Calculated properties

With TPSS, we obtain for beta-quartz GeO2 [P6222] (remark: doubtful: it includes the strain energy of another functional's geometry) a relative energy vs. the Pccn polymorph of 6.20 meV/atom.
Calculations on silica (SiO2) [I4_1/amd] with MACE-MPA-0 (machine-learned potential) yield a relative energy vs. the Pccn polymorph of 248.8 meV/atom.